r²SCAN+rVV10 predicts that the band of the Ge-H stretch of GeH bonded to three Ge (one mode per cell) beside the reacting site before the step SiH4(g) → SiH3* + H* (at two bonded surface atoms (bare Ge and bare Ge)) on otherwise H-covered Ge(110) (1.4 nm² cell) has a band position (harmonic approximation) of 2020 cm^-1, an anharmonic wavenumber estimated from a Morse potential of 1939 cm^-1 and a harmonic wavenumber ν̃ of the deuterated analogue (D instead of H) of 1438 cm^-1.